Computed values

We ran BEEF-vdW on rev-vdW-DF2 geometries on an ordered monolayer of the phosphonic acid C4H11O3P (R-PO(OH)2 → RPO3H* + H*, R = butyl, H* on a surface anion) on bare tetragonal SrTiO3(001), SrO-ended (2.2 molecules per nm², 2 per cell) (remark: not checked against measurements; protons moved, so the layer isn't quite the equation's product; includes a rearrangement of the surface) and found that its reaction energy per molecule relative to the uncoated surface and gas-phase molecules (negative = favorable) is -3.42 eV.
We ran HISS on an N dangling bond (backed by two Si) with added F near the interface of Si3N4 on the polar faces of GaN (1.8 Å into the amorphous Si3N4 from interface 2, the N face, (000-1), of GaN against Si3N4) (remark: one site in one model; a metastable level in HSE06; a lower structure may be missing; a nearby site is lower; a lower state of another sort isn't counted; the carrier is trapped on other atoms nearby; the same calculation in HSE06 missed its lab check) and found that its defect transition level (+1/0) above E_V of GaN is 1.45 eV.
When an isolated 1.13 nm thick (101) slab of tetragonal titanium trialuminide (space group I4/mmm, no. 139) (D022 structure, 13 atomic layers, both faces Al-terminated and cut 0.87 Å above the next Al layer, 300 K, current along [010]) is calculated with RPBE on rescaled r2SCAN geometries (remark: not checked against measurements), the Sharvin conductance per width G_Sh/W at a Fermi-level offset of -0.2 eV is 7.35 G₀/nm, the Sharvin conductance per width G_Sh/W at a Fermi-level offset of -0.1 eV is 7.18 G₀/nm, the Sharvin conductance per width G_Sh/W at a Fermi-level offset of +0.1 eV is 5.07 G₀/nm and the Sharvin conductance per width G_Sh/W at a Fermi-level offset of +0.2 eV is 4.71 G₀/nm.
We ran LAK on r2SCAN geometries on a Ga atom (bonded to 4 O at 1.82 to 1.86 Å) in amorphous In-Ga-Zn oxide (In:Ga:Zn = 2:1:2) (defect-free, quenched sample 7) (remark: such values missed their lab check; a learned potential made the glass) and found that its ⁷¹Ga C_Q is -9.9 MHz.
We ran PBEsol on r2SCAN geometries on Si migration by the vacancy mechanism in RuTi (space group Pm-3m) (on Ru's site, paired with a vacancy of Ru) (remark: the same calculation in r2SCAN missed its lab check; a structure wasn't relaxed in its final electronic state; an upper bound) and found that its diffusion activation energy at constant vacancy concentration is 3.81 eV.
We ran PBEsol on HSE06 geometries on the Hf_Y-Hf_Y complex in cubic yttrium sesquioxide (charge -1, spin 1/2, on the Y site with 6 O at a mean 2.28 Å and the Y site with 6 O at a mean 2.28 Å, about C1 symmetry) and found that its N↑ − N↓ summed over all Hf atoms is 0.01 electrons, its N↑ − N↓ summed over all O atoms is 0.37 electrons and its N↑ − N↓ summed over all Y atoms is 0.62 electrons.
When the gas-phase dissociative electron attachment e⁻ + LaCp2H → LaCpH⁻ + Cp is calculated with r2SCAN-D4//ωB97X-D3(BJ) (remark: not checked against measurements), the 0 K thermochemical limit for the reaction is 3.49 eV.
We ran r2SCAN on an In atom (bonded to 6 O; 3.29 Å from the defect) at interstitial H (charge -1; as H on metal; nearest metals In at 1.8 Å, Ga at 2.1 Å, In at 2.7 Å, In at 2.9 Å and In at 3.3 Å) in indium gallium oxide (amorphous, 3 In per 1 Ga) (remark: not checked against measurements; a learned potential made the glass; usually not the lowest form at this charge; without the cell's charged background, about 0.2 eV higher per unit of positive charge; with the core hole its sign may differ) and found that its initial-state chemical shift of the In 1s binding energy from its mean in the defect-free film is -0.24 eV and its ΔE_B(In 1s, initial state) with respect to the same site in the defect-free cell is -0.09 eV.
When the gas-phase ion-pair formation e⁻ + NbF4(NCO) → NbF3(NCO)⁺ + F⁻ + e⁻ is calculated with CCSD(T)//ωB97X-D3(BJ) (remark: not checked against measurements), the 0 K thermochemical limit for the reaction is 9.57 eV.
We ran HISS on near-interface oxygen vacancy in a-ZrO2/a-Al2O3 (0.9 Å into the amorphous Al2O3 from interface 1, total charge +2, reaction: H in the O vacancy + H on a nearby anion → the vacancy + H2) (remark: one path at one site in one model; an end point may not be fully relaxed; may include a change elsewhere in the stack; the products have a lower arrangement; not checked against measurements) and found that its E_a,rev is 0.93 eV and its reaction energy, ΔE is -0.01 eV.
When Ga on Si's site next to S on C's site in 4H-SiC (space group P63mc) (in its lowest form at each charge) is calculated with DD-r2SCAN (remark: not checked against measurements), the trace of the relaxation volume tensor for q = +1, E_F at the VBM is 13.1 Å3, the charge-state +1 relaxation volume, Fermi level pinned to the conduction band edge is 13.5 Å3, the sensitivity of the defect formation energy to biaxial tensile strain in the (001) plane, charge state +1, electron chemical potential at the VBM is -379 meV/%, the rate of change of the formation energy with uniaxial-stress tensile strain along [100], q = +1, Fermi energy at the valence band edge, lowest value over orientations is -165 meV/% and the max ∂E_form/∂ε for [100] uniaxial stress, tension positive, maximum taken over orientations, charge state q = +1, ε_F = VBM is -144 meV/%.
We ran PBEsol ΔSCF on r2SCAN+rVV10 geometries on a W atom (bonded to 6 F, and to 2 O of the surface) of intact adsorbed WF6 on OH-terminated m-ZrO2(-111) (4.5 bridging OH nm⁻²) (coverage 0.75 per nm²) (remark: not checked against measurements; a bond of the surface opens; less sure, as electrons probably drifted into a level that the hole pulls down; less sure for a transition metal in a compound) and found that its W 4f7/2 core-level shift with respect to W bound to 6 F atoms in gaseous WF6 is -3.72 eV.
We ran PBE0-D3(BJ)/SMD//B3LYP-D4 on the aqueous cleavage of the Si-O bond of Si(CH3)(OH)2-OSiH3 (a cluster model of a low-k organosilicate) by acid hydrolysis with H3O⁺ (6 further explicit waters, etchant at 1 mol/L, associative path) (remark: this method missed its lab check; probably too high, as the hydronium must stay beside the bond) and found that its ΔG_RC relative to isolated reactants (T = 25 °C) is 9.3 kJ/mol, its free energy of TS1 (Si–O formation with H transfer) relative to the isolated reactants at 25 °C is 75.9 kJ/mol, its free energy of the adduct intermediate relative to the isolated reactants at 25 °C is 77.3 kJ/mol, its ΔG of TS2 vs. separated reactants (Si–O cleavage, 25 °C) is 79.1 kJ/mol and its Gibbs free energy of the product complex relative to the separated reactants at 25 °C is 30.4 kJ/mol.
When the reaction HCOOH* → HCOO* + H* on Ru(0001) precovered with 1.9 chd per nm² (1.59 nm² cell, chd: 1,3-cyclohexadiene) is calculated with RPBE//rev-vdW-DF2 (remark: not checked against measurements), the reaction energy for separately adsorbed reactants and products is -1.04 eV.
When an O atom (bonded to 3 In and 1 Ga; 3.00 Å from the defect) at an O vacancy holding one H (charge +1; as H on metal; the missing O was bonded to 1 In, 2 Ga and 1 Zn; nearest metals Ga at 1.9 Å, In at 2.4 Å, Zn at 2.5 Å, Ga at 2.6 Å and Ga at 3.5 Å) in amorphous In-Ga-Zn oxide (In:Ga:Zn = 3:2:1) is calculated with r2SCAN (remark: not checked against measurements; a learned potential made the glass; without the cell's charged background, about 0.2 eV higher per unit of positive charge; with the core hole its sign may differ), the initial-state chemical shift of the O 1s binding energy from its mean in the defect-free film is 0.28 eV and the ΔE_B(O 1s, initial state) with respect to the same site in the defect-free cell is 0.07 eV.
We ran harmonic transition-state theory on rev-vdW-DF2 on the reaction CC(O)CHC(O)O* → OC(O)CHCO* + C* on Rh(100) (remark: this method missed its lab check on barriers) and found that its log10 of the forward rate constant in s⁻¹ at 200 °C is 4.3, its log10 of the forward rate constant in s⁻¹ at 300 °C is 5.9, its log10 of the forward rate constant in s⁻¹ at 400 °C is 7.1 and its log10 of the reverse rate coefficient in s⁻¹ per surface site at 300 °C, for unit coverages of the reacting species is -2.5.
We ran LAK on r2SCAN geometries on an O atom (bonded to 1 In and 2 Ga at 1.81 to 2.20 Å) in amorphous phase of In-Ga-Zn-O with 2:3:1 cation stoichiometry (defect-free, quenched sample 4) (remark: such values missed their lab check; a learned potential made the glass) and found that its ¹⁷O quadrupole coupling constant (C_Q) is 5.19 MHz.
We ran PBEsol on r2SCAN+rVV10 geometries on a Pca2_1 HfO2 (100) slab in vacuum (6 cation layers) (polar axis c, 1×2 cell, bare, doped with 1 Al for Hf and 1 F for O per 51 Å² cell, dopants in the second cation layer) (remark: the same calculation in r2SCAN+rVV10 missed its lab check; includes a lasting rearrangement of the host; the doped film is only metastable with the dopants in the middle; includes a rearrangement of a face with the dopants in the middle) and found that its E(Al in the given layer) − E(Al at the film center) is -0.569 eV per Al.
We ran HSE06-D3(BJ)//r2SCAN+rVV10 on the etch step (*Si)2(*SiH)SiF + HF(g) + H2O(g) → (*Si)(*SiH)SiF2 + *SiH + H2O(g) (HF breaking the Si-Si back bond, with H2O as the proton's relay; doped with P; P in place of a subsurface Si, two bonds from the site) on Si(100)-(2×1), with one H on each dimer atom (1.18 nm² cell) (remark: not checked against measurements; a better way to the gas may need less; for very heavy doping, and the dopant's effect is uncertain by about 0.1 eV) and found that its desorption energy E_des of the volatile product is 0.35 eV.
We ran HSE06 ΔSCF on r2SCAN geometries on an O atom (neighbours Zn at 1.94 Å (which has 4 O), Zn at 2.04 Å (4 O), Zn at 2.05 Å (5 O), In at 2.06 Å (5 O)) in amorphous In-Zn oxide (In:Zn = 1:5) (defect-free, quenched sample 4) (remark: not checked against measurements; a learned potential made the glass) and found that its O 1s binding energy relative to the average for oxygen in the defect-free film is 0.09 eV.
When the reaction CH3CHCHC* → CH2CHCHC* + H* on Pt(111) is calculated with RPBE//rev-vdW-DF2 (remark: not checked against measurements), the reaction energy for separately adsorbed reactants and products is 0.19 eV.
We ran r2SCAN+rVV10 on a shorted capacitor of tetragonal (P4mm) PbZr0.5Ti0.5O3 (001) between Cu(001) electrodes (16 cation planes thick, ending in (Zr,Ti)O2 below and PbO above, ordered alloy, fcc Cu strained to fit the film, single domain, polarized away from the top interface, planes counted from the interface that the polarization points away from) (remark: not checked against measurements; an interface reacted) and found that its out-of-plane polar displacement of cations relative to anions in cation layer 1 is 0.88 Å, its out-of-plane polar displacement of cations relative to anions in cation layer 2 is 0.36 Å, its out-of-plane polar displacement of cations relative to anions in cation layer 3 is 0.44 Å, its out-of-plane polar displacement of cations relative to anions in cation layer 4 is 0.33 Å, its out-of-plane polar displacement of cations relative to anions in cation layer 5 is 0.46 Å and its out-of-plane polar displacement of cations relative to anions in cation layer 6 is 0.34 Å.
When a free-standing 1.75 nm thick (001) film of TiSi (space group Pnma) (28 atomic layers, both faces Si/Ti-terminated and cut 1.13 Å above the next Si/Ti layer, 300 K, current along [010]) is calculated with PBEsol on rescaled r2SCAN geometries (remark: not checked against measurements), the ballistic Landauer conductance per width is 5.89 G₀/nm, the ballistic conductance normalised to cross-sectional area is 0.263 ×10¹⁵ S/m², the per-area ballistic conductance ratio (G/A)/(G/A)_bulk is 1.00 and the σ/σ_bulk (same constant τ) is 0.624.
When an ordered monolayer of the carboxylic acid C19H38O2 (R-COOH → RCOO* + ½ H2, R = octadecyl) on clean Nb(110) (4.34 molecules per nm², 1 per cell) is calculated with optB88-vdW on rev-vdW-DF2 geometries (remark: this kind of calculation missed its lab check; such changes were mostly too negative; noisy by about 0.05 eV; a carboxylate has bent over, and binds through its carbon too), the work function change upon coating is -1.16 eV.